Computed values

We ran Boltzmann equation in PET-MAD, on a structure that the potential relaxed and DFT didn't on AlCuHf [F4̄3m] (temperature: 300) and found that its share of the lattice thermal conductivity that is tunnelling between modes at 300 K by the Boltzmann equation in a learned potential is 0.30 %, its share of the heat-carrying phonons' scattering that is by four-phonon collisions at 300 K by the Boltzmann equation in a learned potential is 35.6 %, its free path beyond which half of the heat is carried at 300 K by the Boltzmann equation in a learned potential is 133.0 nm, its lattice thermal conductivity along a at 300 K by the Boltzmann equation in a learned potential is 16.61 W/(m K), its lattice thermal conductivity along b at 300 K by the Boltzmann equation in a learned potential is 16.61 W/(m K) and its lattice thermal conductivity along c at 300 K by the Boltzmann equation in a learned potential is 16.61 W/(m K).
When MgCu₂GeTe₄ [I4̄2m] (temperature: 300) is calculated with Boltzmann equation in PET-MAD, on a structure that the potential relaxed and DFT didn't, the share of the lattice thermal conductivity that is tunnelling between modes at 300 K by the Boltzmann equation in a learned potential is 0.92 %, the share of the heat-carrying phonons' scattering that is by four-phonon collisions at 300 K by the Boltzmann equation in a learned potential is 15.8 %, the free path beyond which half of the heat is carried at 300 K by the Boltzmann equation in a learned potential is 132.1 nm, the lattice thermal conductivity along a at 300 K by the Boltzmann equation in a learned potential is 7.84 W/(m K), the lattice thermal conductivity along b at 300 K by the Boltzmann equation in a learned potential is 7.84 W/(m K) and the lattice thermal conductivity along c at 300 K by the Boltzmann equation in a learned potential is 7.27 W/(m K).
We ran Boltzmann equation in PET-MAD, on a structure that the potential relaxed and DFT didn't on CdCsP [P4/nmm] (temperature: 300) and found that its share of the lattice thermal conductivity that is tunnelling between modes at 300 K by the Boltzmann equation in a learned potential is 3.28 %, its share of the heat-carrying phonons' scattering that is by four-phonon collisions at 300 K by the Boltzmann equation in a learned potential is 16.6 %, its free path beyond which half of the heat is carried at 300 K by the Boltzmann equation in a learned potential is 14.1 nm, its lattice thermal conductivity along a at 300 K by the Boltzmann equation in a learned potential is 2.55 W/(m K), its lattice thermal conductivity along b at 300 K by the Boltzmann equation in a learned potential is 2.55 W/(m K) and its lattice thermal conductivity along c at 300 K by the Boltzmann equation in a learned potential is 0.92 W/(m K).
When Co₂SrBa₄N₄ [P4/ncc] (temperature: 300) is calculated with Boltzmann equation in PET-OMat, on a structure that the potential relaxed and DFT didn't, the share of the lattice thermal conductivity that is tunnelling between modes at 300 K by the Boltzmann equation in a learned potential is 27.30 %, the share of the heat-carrying phonons' scattering that is by four-phonon collisions at 300 K by the Boltzmann equation in a learned potential is 10.9 %, the free path beyond which half of the heat is carried at 300 K by the Boltzmann equation in a learned potential is 15.7 nm, the lattice thermal conductivity along a at 300 K by the Boltzmann equation in a learned potential is 1.00 W/(m K), the lattice thermal conductivity along b at 300 K by the Boltzmann equation in a learned potential is 1.00 W/(m K) and the lattice thermal conductivity along c at 300 K by the Boltzmann equation in a learned potential is 1.09 W/(m K).
We ran Boltzmann equation in PET-MAD, on a structure that the potential relaxed and DFT didn't on CuBiO₂ [P2₁/c] (temperature: 300) and found that its share of the lattice thermal conductivity that is tunnelling between modes at 300 K by the Boltzmann equation in a learned potential is 9.48 %, its share of the heat-carrying phonons' scattering that is by four-phonon collisions at 300 K by the Boltzmann equation in a learned potential is 13.3 %, its free path beyond which half of the heat is carried at 300 K by the Boltzmann equation in a learned potential is 15.2 nm, its lattice thermal conductivity along a at 300 K by the Boltzmann equation in a learned potential is 1.70 W/(m K), its lattice thermal conductivity along b at 300 K by the Boltzmann equation in a learned potential is 2.26 W/(m K) and its lattice thermal conductivity along c at 300 K by the Boltzmann equation in a learned potential is 2.49 W/(m K).
We ran Boltzmann equation in PET-MAD, on a structure that the potential relaxed and DFT didn't on BiNaTeSe [R3m] (temperature: 300) and found that its share of the lattice thermal conductivity that is tunnelling between modes at 300 K by the Boltzmann equation in a learned potential is 14.74 %, its share of the heat-carrying phonons' scattering that is by four-phonon collisions at 300 K by the Boltzmann equation in a learned potential is 11.1 %, its free path beyond which half of the heat is carried at 300 K by the Boltzmann equation in a learned potential is 9.4 nm, its lattice thermal conductivity along a at 300 K by the Boltzmann equation in a learned potential is 1.37 W/(m K), its lattice thermal conductivity along b at 300 K by the Boltzmann equation in a learned potential is 1.37 W/(m K) and its lattice thermal conductivity along c at 300 K by the Boltzmann equation in a learned potential is 0.73 W/(m K).
We ran Boltzmann equation in PET-MAD, on a structure that the potential relaxed and DFT didn't on Ru₄MoNb₃Li₃Ge₄ [R3m] (temperature: 300) and found that its share of the lattice thermal conductivity that is tunnelling between modes at 300 K by the Boltzmann equation in a learned potential is 2.12 %, its share of the heat-carrying phonons' scattering that is by four-phonon collisions at 300 K by the Boltzmann equation in a learned potential is 4.0 %, its free path beyond which half of the heat is carried at 300 K by the Boltzmann equation in a learned potential is 50.9 nm, its lattice thermal conductivity along a at 300 K by the Boltzmann equation in a learned potential is 14.52 W/(m K), its lattice thermal conductivity along b at 300 K by the Boltzmann equation in a learned potential is 14.52 W/(m K) and its lattice thermal conductivity along c at 300 K by the Boltzmann equation in a learned potential is 16.30 W/(m K).
When Lu₂GeSiO₇ [Cm] (temperature: 300) is calculated with Boltzmann equation in PET-MAD, on a structure that the potential relaxed and DFT didn't, the share of the lattice thermal conductivity that is tunnelling between modes at 300 K by the Boltzmann equation in a learned potential is 6.59 %, the share of the heat-carrying phonons' scattering that is by four-phonon collisions at 300 K by the Boltzmann equation in a learned potential is 23.3 %, the free path beyond which half of the heat is carried at 300 K by the Boltzmann equation in a learned potential is 32.5 nm, the lattice thermal conductivity along a at 300 K by the Boltzmann equation in a learned potential is 3.80 W/(m K), the lattice thermal conductivity along b at 300 K by the Boltzmann equation in a learned potential is 3.33 W/(m K) and the lattice thermal conductivity along c at 300 K by the Boltzmann equation in a learned potential is 3.82 W/(m K).
We ran Boltzmann equation in PET-MAD, on a structure that the potential relaxed and DFT didn't on Nb₃LaO₆ [P6̄2m] (temperature: 300) and found that its share of the lattice thermal conductivity that is tunnelling between modes at 300 K by the Boltzmann equation in a learned potential is 0.70 %, its share of the heat-carrying phonons' scattering that is by four-phonon collisions at 300 K by the Boltzmann equation in a learned potential is 3.2 %, its free path beyond which half of the heat is carried at 300 K by the Boltzmann equation in a learned potential is 42.1 nm, its lattice thermal conductivity along a at 300 K by the Boltzmann equation in a learned potential is 31.74 W/(m K), its lattice thermal conductivity along b at 300 K by the Boltzmann equation in a learned potential is 31.74 W/(m K) and its lattice thermal conductivity along c at 300 K by the Boltzmann equation in a learned potential is 11.93 W/(m K).
We ran Boltzmann equation in PET-MAD, on a structure that the potential relaxed and DFT didn't on Cd₂CuSe₂I [P3m1] (temperature: 300) and found that its share of the lattice thermal conductivity that is tunnelling between modes at 300 K by the Boltzmann equation in a learned potential is 4.40 %, its share of the heat-carrying phonons' scattering that is by four-phonon collisions at 300 K by the Boltzmann equation in a learned potential is 28.5 %, its free path beyond which half of the heat is carried at 300 K by the Boltzmann equation in a learned potential is 54.4 nm, its lattice thermal conductivity along a at 300 K by the Boltzmann equation in a learned potential is 2.49 W/(m K), its lattice thermal conductivity along b at 300 K by the Boltzmann equation in a learned potential is 2.49 W/(m K) and its lattice thermal conductivity along c at 300 K by the Boltzmann equation in a learned potential is 1.93 W/(m K).
We ran Boltzmann equation in PET-OMat, on a structure that the potential relaxed and DFT didn't on VMgO₂ [R3̄m] (temperature: 300) and found that its share of the lattice thermal conductivity that is tunnelling between modes at 300 K by the Boltzmann equation in a learned potential is 0.85 %, its share of the heat-carrying phonons' scattering that is by four-phonon collisions at 300 K by the Boltzmann equation in a learned potential is 13.3 %, its free path beyond which half of the heat is carried at 300 K by the Boltzmann equation in a learned potential is 20.3 nm, its lattice thermal conductivity along a at 300 K by the Boltzmann equation in a learned potential is 25.12 W/(m K), its lattice thermal conductivity along b at 300 K by the Boltzmann equation in a learned potential is 25.12 W/(m K) and its lattice thermal conductivity along c at 300 K by the Boltzmann equation in a learned potential is 19.33 W/(m K).
When SrTeO3 [C2/m] (temperature: 300) is calculated with Boltzmann equation in PET-MAD, on a structure that the potential relaxed and DFT didn't, the share of the lattice thermal conductivity that is tunnelling between modes at 300 K by the Boltzmann equation in a learned potential is 36.57 %, the share of the heat-carrying phonons' scattering that is by four-phonon collisions at 300 K by the Boltzmann equation in a learned potential is 12.0 %, the free path beyond which half of the heat is carried at 300 K by the Boltzmann equation in a learned potential is 25.7 nm, the lattice thermal conductivity along a at 300 K by the Boltzmann equation in a learned potential is 1.16 W/(m K), the lattice thermal conductivity along b at 300 K by the Boltzmann equation in a learned potential is 0.88 W/(m K) and the lattice thermal conductivity along c at 300 K by the Boltzmann equation in a learned potential is 0.77 W/(m K).
When ZrMgN₂ [P6̄m2] (temperature: 300) is calculated with Boltzmann equation in PET-MAD, on a structure that the potential relaxed and DFT didn't, the share of the lattice thermal conductivity that is tunnelling between modes at 300 K by the Boltzmann equation in a learned potential is 0.35 %, the share of the heat-carrying phonons' scattering that is by four-phonon collisions at 300 K by the Boltzmann equation in a learned potential is 5.7 %, the free path beyond which half of the heat is carried at 300 K by the Boltzmann equation in a learned potential is 178.8 nm, the lattice thermal conductivity along a at 300 K by the Boltzmann equation in a learned potential is 34.00 W/(m K), the lattice thermal conductivity along b at 300 K by the Boltzmann equation in a learned potential is 34.00 W/(m K) and the lattice thermal conductivity along c at 300 K by the Boltzmann equation in a learned potential is 62.14 W/(m K).
When Sn₂TiCd₉Na₆O₁₈ [C2] (temperature: 300) is calculated with Boltzmann equation in PET-MAD, on a structure that the potential relaxed and DFT didn't, the share of the lattice thermal conductivity that is tunnelling between modes at 300 K by the Boltzmann equation in a learned potential is 33.82 %, the share of the heat-carrying phonons' scattering that is by four-phonon collisions at 300 K by the Boltzmann equation in a learned potential is 6.4 %, the free path beyond which half of the heat is carried at 300 K by the Boltzmann equation in a learned potential is 11.3 nm, the lattice thermal conductivity along a at 300 K by the Boltzmann equation in a learned potential is 2.03 W/(m K), the lattice thermal conductivity along b at 300 K by the Boltzmann equation in a learned potential is 2.20 W/(m K) and the lattice thermal conductivity along c at 300 K by the Boltzmann equation in a learned potential is 1.32 W/(m K).
When LiGeAsO₅ [P1̄] (temperature: 300) is calculated with Boltzmann equation in PET-MAD, on a structure that the potential relaxed and DFT didn't, the share of the lattice thermal conductivity that is tunnelling between modes at 300 K by the Boltzmann equation in a learned potential is 2.22 %, the share of the heat-carrying phonons' scattering that is by four-phonon collisions at 300 K by the Boltzmann equation in a learned potential is 3.3 %, the free path beyond which half of the heat is carried at 300 K by the Boltzmann equation in a learned potential is 78.2 nm, the lattice thermal conductivity along a at 300 K by the Boltzmann equation in a learned potential is 26.58 W/(m K), the lattice thermal conductivity along b at 300 K by the Boltzmann equation in a learned potential is 25.76 W/(m K) and the lattice thermal conductivity along c at 300 K by the Boltzmann equation in a learned potential is 15.17 W/(m K).
We ran Boltzmann equation in PET-MAD, on a structure that the potential relaxed and DFT didn't on CdGeN₂ [Pna2₁] (temperature: 300) and found that its share of the lattice thermal conductivity that is tunnelling between modes at 300 K by the Boltzmann equation in a learned potential is 0.61 %, its share of the heat-carrying phonons' scattering that is by four-phonon collisions at 300 K by the Boltzmann equation in a learned potential is 4.8 %, its free path beyond which half of the heat is carried at 300 K by the Boltzmann equation in a learned potential is 452.6 nm, its lattice thermal conductivity along a at 300 K by the Boltzmann equation in a learned potential is 22.91 W/(m K), its lattice thermal conductivity along b at 300 K by the Boltzmann equation in a learned potential is 27.42 W/(m K) and its lattice thermal conductivity along c at 300 K by the Boltzmann equation in a learned potential is 26.69 W/(m K).
When Gd₂Si₂O₇ [P2₁/c] (temperature: 300) is calculated with Boltzmann equation in PET-OMat, on a structure that the potential relaxed and DFT didn't, the share of the lattice thermal conductivity that is tunnelling between modes at 300 K by the Boltzmann equation in a learned potential is 7.34 %, the share of the heat-carrying phonons' scattering that is by four-phonon collisions at 300 K by the Boltzmann equation in a learned potential is 10.1 %, the free path beyond which half of the heat is carried at 300 K by the Boltzmann equation in a learned potential is 26.4 nm, the lattice thermal conductivity along a at 300 K by the Boltzmann equation in a learned potential is 4.66 W/(m K), the lattice thermal conductivity along b at 300 K by the Boltzmann equation in a learned potential is 3.32 W/(m K) and the lattice thermal conductivity along c at 300 K by the Boltzmann equation in a learned potential is 4.04 W/(m K).
When Hf₂NaCs₃O₆ [Ima2] (temperature: 300) is calculated with Boltzmann equation in PET-MAD, on a structure that the potential relaxed and DFT didn't, the share of the lattice thermal conductivity that is tunnelling between modes at 300 K by the Boltzmann equation in a learned potential is 39.00 %, the share of the heat-carrying phonons' scattering that is by four-phonon collisions at 300 K by the Boltzmann equation in a learned potential is 12.0 %, the free path beyond which half of the heat is carried at 300 K by the Boltzmann equation in a learned potential is 2.0 nm, the lattice thermal conductivity along a at 300 K by the Boltzmann equation in a learned potential is 1.36 W/(m K), the lattice thermal conductivity along b at 300 K by the Boltzmann equation in a learned potential is 0.57 W/(m K) and the lattice thermal conductivity along c at 300 K by the Boltzmann equation in a learned potential is 0.43 W/(m K).
When NiCrMo₂Si₆P₁₂ [P31m] (temperature: 300) is calculated with Boltzmann equation in PET-MAD, on a structure that the potential relaxed and DFT didn't, the share of the lattice thermal conductivity that is tunnelling between modes at 300 K by the Boltzmann equation in a learned potential is 8.07 %, the share of the heat-carrying phonons' scattering that is by four-phonon collisions at 300 K by the Boltzmann equation in a learned potential is 5.1 %, the free path beyond which half of the heat is carried at 300 K by the Boltzmann equation in a learned potential is 19.6 nm, the lattice thermal conductivity along a at 300 K by the Boltzmann equation in a learned potential is 5.44 W/(m K), the lattice thermal conductivity along b at 300 K by the Boltzmann equation in a learned potential is 5.44 W/(m K) and the lattice thermal conductivity along c at 300 K by the Boltzmann equation in a learned potential is 1.03 W/(m K).
When HfGeO₄ [I4₁/a] (temperature: 300, grain: 20) is calculated with Boltzmann equation in PET-MAD, on a structure that the potential relaxed and DFT didn't, the share of the lattice thermal conductivity that is tunnelling between modes at 300 K by the Boltzmann equation in a learned potential is 2.82 %, the share of the heat-carrying phonons' scattering that is by four-phonon collisions at 300 K by the Boltzmann equation in a learned potential is 1.8 %, the free path beyond which half of the heat is carried at 300 K by the Boltzmann equation in a learned potential is 46.8 nm, the lattice thermal conductivity along a at 300 K by the Boltzmann equation in a learned potential is 13.72 W/(m K), the lattice thermal conductivity along b at 300 K by the Boltzmann equation in a learned potential is 13.72 W/(m K) and the lattice thermal conductivity along c at 300 K by the Boltzmann equation in a learned potential is 8.47 W/(m K).
When WMg₂CaN₄ [P3₁21] (temperature: 300) is calculated with Boltzmann equation in PET-MAD, on a structure that the potential relaxed and DFT didn't, the share of the lattice thermal conductivity that is tunnelling between modes at 300 K by the Boltzmann equation in a learned potential is 18.46 %, the share of the heat-carrying phonons' scattering that is by four-phonon collisions at 300 K by the Boltzmann equation in a learned potential is 5.5 %, the free path beyond which half of the heat is carried at 300 K by the Boltzmann equation in a learned potential is 31.9 nm, the lattice thermal conductivity along a at 300 K by the Boltzmann equation in a learned potential is 2.61 W/(m K), the lattice thermal conductivity along b at 300 K by the Boltzmann equation in a learned potential is 2.61 W/(m K) and the lattice thermal conductivity along c at 300 K by the Boltzmann equation in a learned potential is 3.41 W/(m K).
We ran Boltzmann equation in PET-MAD, on a structure that the potential relaxed and DFT didn't on Pd₃MgO₆ [Cmmm] (temperature: 300) and found that its share of the lattice thermal conductivity that is tunnelling between modes at 300 K by the Boltzmann equation in a learned potential is 1.75 %, its share of the heat-carrying phonons' scattering that is by four-phonon collisions at 300 K by the Boltzmann equation in a learned potential is 7.9 %, its free path beyond which half of the heat is carried at 300 K by the Boltzmann equation in a learned potential is 74.3 nm, its lattice thermal conductivity along a at 300 K by the Boltzmann equation in a learned potential is 18.74 W/(m K), its lattice thermal conductivity along b at 300 K by the Boltzmann equation in a learned potential is 12.90 W/(m K) and its lattice thermal conductivity along c at 300 K by the Boltzmann equation in a learned potential is 23.28 W/(m K).
When Sn₁₂Ga₄Cs₄Ge₇ [P4̄3n] (temperature: 300) is calculated with Boltzmann equation in PET-MAD, on a structure that the potential relaxed and DFT didn't, the share of the lattice thermal conductivity that is tunnelling between modes at 300 K by the Boltzmann equation in a learned potential is 22.18 %, the share of the heat-carrying phonons' scattering that is by four-phonon collisions at 300 K by the Boltzmann equation in a learned potential is 11.7 %, the free path beyond which half of the heat is carried at 300 K by the Boltzmann equation in a learned potential is 50.6 nm, the lattice thermal conductivity along a at 300 K by the Boltzmann equation in a learned potential is 0.92 W/(m K), the lattice thermal conductivity along b at 300 K by the Boltzmann equation in a learned potential is 0.92 W/(m K) and the lattice thermal conductivity along c at 300 K by the Boltzmann equation in a learned potential is 0.92 W/(m K).
When Sn₂Cu₂Ba₃Se₈ [I4̄2d] (temperature: 300) is calculated with Boltzmann equation in PET-MAD, on a structure that the potential relaxed and DFT didn't, the share of the lattice thermal conductivity that is tunnelling between modes at 300 K by the Boltzmann equation in a learned potential is 74.73 %, the share of the heat-carrying phonons' scattering that is by four-phonon collisions at 300 K by the Boltzmann equation in a learned potential is 17.3 %, the free path beyond which half of the heat is carried at 300 K by the Boltzmann equation in a learned potential is 4.3 nm, the lattice thermal conductivity along a at 300 K by the Boltzmann equation in a learned potential is 0.26 W/(m K), the lattice thermal conductivity along b at 300 K by the Boltzmann equation in a learned potential is 0.26 W/(m K) and the lattice thermal conductivity along c at 300 K by the Boltzmann equation in a learned potential is 0.25 W/(m K).
When LiCuO2 [C2/m] (temperature: 300) is calculated with Boltzmann equation in PET-MAD, on a structure that the potential relaxed and DFT didn't, the share of the lattice thermal conductivity that is tunnelling between modes at 300 K by the Boltzmann equation in a learned potential is 2.50 %, the share of the heat-carrying phonons' scattering that is by four-phonon collisions at 300 K by the Boltzmann equation in a learned potential is 15.4 %, the free path beyond which half of the heat is carried at 300 K by the Boltzmann equation in a learned potential is 12.3 nm, the lattice thermal conductivity along a at 300 K by the Boltzmann equation in a learned potential is 4.48 W/(m K), the lattice thermal conductivity along b at 300 K by the Boltzmann equation in a learned potential is 29.52 W/(m K) and the lattice thermal conductivity along c at 300 K by the Boltzmann equation in a learned potential is 5.01 W/(m K).
We ran Boltzmann equation in PET-MAD, on a structure that the potential relaxed and DFT didn't on Bi₂GeO₅ [Cmc2₁] (temperature: 300) and found that its share of the lattice thermal conductivity that is tunnelling between modes at 300 K by the Boltzmann equation in a learned potential is 26.00 %, its share of the heat-carrying phonons' scattering that is by four-phonon collisions at 300 K by the Boltzmann equation in a learned potential is 15.0 %, its free path beyond which half of the heat is carried at 300 K by the Boltzmann equation in a learned potential is 5.9 nm, its lattice thermal conductivity along a at 300 K by the Boltzmann equation in a learned potential is 1.06 W/(m K), its lattice thermal conductivity along b at 300 K by the Boltzmann equation in a learned potential is 1.36 W/(m K) and its lattice thermal conductivity along c at 300 K by the Boltzmann equation in a learned potential is 1.79 W/(m K).
We ran Boltzmann equation in PET-MAD, on a structure that the potential relaxed and DFT didn't on Li3Lu3Mo2O12 [Ia-3d] (temperature: 300) and found that its share of the lattice thermal conductivity that is tunnelling between modes at 300 K by the Boltzmann equation in a learned potential is 45.78 %, its share of the heat-carrying phonons' scattering that is by four-phonon collisions at 300 K by the Boltzmann equation in a learned potential is 7.9 %, its free path beyond which half of the heat is carried at 300 K by the Boltzmann equation in a learned potential is 23.3 nm, its lattice thermal conductivity along a at 300 K by the Boltzmann equation in a learned potential is 2.04 W/(m K), its lattice thermal conductivity along b at 300 K by the Boltzmann equation in a learned potential is 2.04 W/(m K) and its lattice thermal conductivity along c at 300 K by the Boltzmann equation in a learned potential is 2.04 W/(m K).
When Ca2GaVO5 [Pnma] (temperature: 300) is calculated with Boltzmann equation in PET-OMat, on a structure that the potential relaxed and DFT didn't, the share of the lattice thermal conductivity that is tunnelling between modes at 300 K by the Boltzmann equation in a learned potential is 11.84 %, the share of the heat-carrying phonons' scattering that is by four-phonon collisions at 300 K by the Boltzmann equation in a learned potential is 5.6 %, the free path beyond which half of the heat is carried at 300 K by the Boltzmann equation in a learned potential is 27.5 nm, the lattice thermal conductivity along a at 300 K by the Boltzmann equation in a learned potential is 4.99 W/(m K), the lattice thermal conductivity along b at 300 K by the Boltzmann equation in a learned potential is 5.60 W/(m K) and the lattice thermal conductivity along c at 300 K by the Boltzmann equation in a learned potential is 4.92 W/(m K).
We ran Boltzmann equation in PET-OMAD, on a structure that the potential relaxed and DFT didn't on SnZrOs₂ [Fm3̄m] (temperature: 300) and found that its share of the lattice thermal conductivity that is tunnelling between modes at 300 K by the Boltzmann equation in a learned potential is 0.83 %, its share of the heat-carrying phonons' scattering that is by four-phonon collisions at 300 K by the Boltzmann equation in a learned potential is 7.4 %, its free path beyond which half of the heat is carried at 300 K by the Boltzmann equation in a learned potential is 33.6 nm, its lattice thermal conductivity along a at 300 K by the Boltzmann equation in a learned potential is 22.41 W/(m K), its lattice thermal conductivity along b at 300 K by the Boltzmann equation in a learned potential is 22.41 W/(m K) and its lattice thermal conductivity along c at 300 K by the Boltzmann equation in a learned potential is 22.41 W/(m K).
We ran Boltzmann equation in PET-MAD, on a structure that the potential relaxed and DFT didn't on PdSeS [P2₁/c] (temperature: 300) and found that its share of the lattice thermal conductivity that is tunnelling between modes at 300 K by the Boltzmann equation in a learned potential is 0.91 %, its share of the heat-carrying phonons' scattering that is by four-phonon collisions at 300 K by the Boltzmann equation in a learned potential is 8.3 %, its free path beyond which half of the heat is carried at 300 K by the Boltzmann equation in a learned potential is 50.0 nm, its lattice thermal conductivity along a at 300 K by the Boltzmann equation in a learned potential is 14.07 W/(m K), its lattice thermal conductivity along b at 300 K by the Boltzmann equation in a learned potential is 18.68 W/(m K) and its lattice thermal conductivity along c at 300 K by the Boltzmann equation in a learned potential is 0.72 W/(m K).
When La₂BaAg₂Te₅ [P2₁/c] (temperature: 300) is calculated with Boltzmann equation in PET-MAD, on a structure that the potential relaxed and DFT didn't, the share of the lattice thermal conductivity that is tunnelling between modes at 300 K by the Boltzmann equation in a learned potential is 23.38 %, the share of the heat-carrying phonons' scattering that is by four-phonon collisions at 300 K by the Boltzmann equation in a learned potential is 6.1 %, the free path beyond which half of the heat is carried at 300 K by the Boltzmann equation in a learned potential is 22.9 nm, the lattice thermal conductivity along a at 300 K by the Boltzmann equation in a learned potential is 0.54 W/(m K), the lattice thermal conductivity along b at 300 K by the Boltzmann equation in a learned potential is 0.69 W/(m K) and the lattice thermal conductivity along c at 300 K by the Boltzmann equation in a learned potential is 0.85 W/(m K).
When CuTeSeI [P21/c] (temperature: 300) is calculated with Boltzmann equation in PET-MAD, on a structure that the potential relaxed and DFT didn't, the share of the lattice thermal conductivity that is tunnelling between modes at 300 K by the Boltzmann equation in a learned potential is 6.33 %, the share of the heat-carrying phonons' scattering that is by four-phonon collisions at 300 K by the Boltzmann equation in a learned potential is 10.6 %, the free path beyond which half of the heat is carried at 300 K by the Boltzmann equation in a learned potential is 18.1 nm, the lattice thermal conductivity along a at 300 K by the Boltzmann equation in a learned potential is 1.27 W/(m K), the lattice thermal conductivity along b at 300 K by the Boltzmann equation in a learned potential is 1.22 W/(m K) and the lattice thermal conductivity along c at 300 K by the Boltzmann equation in a learned potential is 0.53 W/(m K).